Calculated properties

At the TASK on r2SCAN+rVV10 geometries level, ruthenium-doped 2H-WS2 (P63/mmc) at a doping level of 7.7×10²⁰ atoms/cm³ (4.17% W-site substitution) (bulk layered crystal, periodic neutral dopants, undoped r2SCAN+rVV10 lattice, site symmetry mm2, no SOC) (remark: not checked against measurements; another form is close in energy, and other methods may prefer it; the valence band edge is ill-defined) shows a theoretical mean energy of the second-lowest impurity band in the gap (above the valence band edge) of 1.20 eV, a theoretical bottom of the second-lowest impurity band in the gap (above the valence band edge) of 0.90 eV, a theoretical top of the second-lowest impurity band in the gap (above the valence band edge) of 1.34 eV, a filling of the second-lowest impurity band in the gap of 0.0 %, a share on Ru of the second-lowest impurity band in the gap of 32 % and a share on Ru's neighbors of the second-lowest impurity band in the gap of 24 %.